Calculated properties

HISS + transition-state theory with a kT/h prefactor run on an O vacancy near the interface of HfO2 on Si(001), 1.1 Å into the amorphous HfO2 from interface 1, the upper (001) face of Si against HfO2, total charge 0, reaction: the O vacancy + H2 → 2 H on its cations (remark: one path at one site in one model; the bonds that change differ from those named; an end point may not be fully relaxed; more than one step, with one saddle converged; the reactants have a lower arrangement; not checked against measurements) finished: lg(k_f/s⁻¹), ZPE-corrected, at 125 °C = 4.7, lg(k_f/s⁻¹), ZPE-corrected, at 400 °C = 8.3
r2SCAN + transition-state theory with a kT/h prefactor run on regular Si-O bond near the interface of HfSiO₄ on Si(001), 0.1 Å into the Si from interface 1, the upper (001) face of Si against HfSiO4, total charge 0, reaction: among the atoms of Si-O + H2O, a step that breaks O-H and forms Si-O and O-H (remark: one path at one site in one model; a more direct path may be much lower; not checked against measurements) finished: lg(k_f/s⁻¹), ZPE-corrected, at 125 °C = -8.8, lg(k_f/s⁻¹), ZPE-corrected, at 400 °C = 0.3, zero-point-corrected log10 of the reverse reaction rate in s⁻¹ at 125 °C = 6.8, zero-point-corrected log10 of the reverse reaction rate in s⁻¹ at 400 °C = 9.5